compound, symmetry, method, "smallest vertical gap relative to the band gap Eg, both from DD-r2SCANH [eV]"
rhombohedral Sc₂CF₂, "R-3m, rhombohedral", DD-r2SCANH, 0.49